Simulation summary

1. AlPdMg [Pbcm]: r2SCAN Fermi-level DOS projected onto Pd 4d orbitals (per eV per Pd atom) 0.12, Fermi-level DOS projected onto Al 3p orbitals (per eV per Al atom) 0.36